First-principles data

r²SCAN+rVV10 run on La₆As₅Se (C2/m) finished: electrons per atom (filled shells, La 5d) = 1.9, electrons per atom (filled shells, La 4f) = 0.2, band centre from the Fermi level (filled shells, La 4f) = -2.00 eV, electrons per atom (filled shells, As 4s) = 1.5, band centre from the Fermi level (filled shells, As 4s) = -10.24 eV, electrons per atom (filled shells, As 4p) = 3.8
DFT-r2SCAN run on Pd4AuGa (Cmmm) finished: electrons per atom (filled shells, Pd 4d) = 9.4, band centre from the Fermi level (filled shells, Pd 4d) = -2.49 eV, electrons per atom (filled shells, Au 5d) = 9.6, band centre from the Fermi level (filled shells, Au 5d) = -4.51 eV, electrons per atom (filled shells, Ga 4s) = 1.2, band centre from the Fermi level (filled shells, Ga 4s) = -6.81 eV
DFT-r2SCAN run on CaNi₂Sb₂ (P4/nmm) finished: electrons per atom (filled shells, Ni 3d) = 9.0, band centre from the Fermi level (filled shells, Ni 3d) = -1.88 eV, electrons per atom (filled shells, Sb 5s) = 1.7, band centre from the Fermi level (filled shells, Sb 5s) = -9.99 eV, electrons per atom (filled shells, Sb 5p) = 3.9, band centre from the Fermi level (filled shells, Sb 5p) = -3.73 eV
DFT-r2SCAN run on LiCdSbF6 (P312) finished: electrons per atom (filled shells, F 2p) = 5.7, band centre from the valence band top (filled shells, F 2p) = -3.96 eV
DFT-r2SCAN run on YMg4Ni2 (P42/mnm) finished: electrons per atom (filled shells, Y 4d) = 2.4, band centre from the Fermi level (filled shells, Y 4d) = -1.84 eV, electrons per atom (filled shells, Ni 3d) = 9.1, band centre from the Fermi level (filled shells, Ni 3d) = -1.53 eV
r²SCAN+U run on TlNiAtO₆ (P312) finished: electrons per atom (filled shells, At 6p) = 1.6, band centre from the Fermi level (filled shells, At 6p) = -6.00 eV, electrons per atom (filled shells, O 2p) = 4.9, band centre from the Fermi level (filled shells, O 2p) = -2.80 eV
r²SCAN+U run on FeCr₃(PO₄)₆ (P1) finished: electrons per atom (filled shells, O 2p) = 4.9, band centre from the Fermi level (filled shells, O 2p) = -3.27 eV
DFT-r2SCAN run on MgZr2Se4 (P2/m) finished: electrons per atom (filled shells, Zr 4d) = 2.9, electrons per atom (filled shells, Se 4p) = 4.7, band centre from the Fermi level (filled shells, Se 4p) = -4.12 eV
r²SCAN+rVV10 run on C₂₀H₁₈N₂O₆ (P1̄) finished: electrons per atom (filled shells, N 2p) = 3.1, band centre from the valence band top (filled shells, N 2p) = -5.51 eV
DFT-r2SCAN run on NaYSiS₄ (P2₁) finished: electrons per atom (filled shells, Y 4d) = 1.7, electrons per atom (filled shells, Si 3p) = 2.2, electrons per atom (filled shells, S 3p) = 4.8, band centre from the valence band top (filled shells, S 3p) = -1.90 eV
DFT-r2SCAN run on Mg₅Pt₂Ag (Pbam) finished: electrons per atom (filled shells, Pt 5d) = 9.5, band centre from the Fermi level (filled shells, Pt 5d) = -3.17 eV, electrons per atom (filled shells, Ag 4d) = 9.9, band centre from the Fermi level (filled shells, Ag 4d) = -5.70 eV
DFT-r2SCAN run on NdMnSbO (P4/nmm) finished: electrons per atom (filled shells, Nd 5d) = 1.4, band centre from the valence band top (filled shells, Nd 5d) = -4.26 eV, electrons per atom (filled shells, Mn 3d) = 5.5, band centre from the valence band top (filled shells, Mn 3d) = -3.24 eV, electrons per atom (filled shells, Sb 5s) = 1.7, band centre from the valence band top (filled shells, Sb 5s) = -9.48 eV